Simulation summary

- CaYPt4Sn2 (space group P-6m2): AM05 density of states within about 0.4 eV of the Fermi level 0.489 states/eV per atom
- ordered Ge1.25Si1.75C (space group P1): BEEF-vdW density of states within about 0.4 eV of the Fermi level 0.117 states/eV per atom
- Pt9NiSi5 (space group I-4m2): HSE density of states within about 0.4 eV of the Fermi level 0.247 states/eV per atom
- Y2IrNi3Ga4 (space group P-4m2), Ga_Y (q = 0), supercell of 30 atoms: HSE density of states within about 0.4 eV of the Fermi level 0.380 states/eV per atom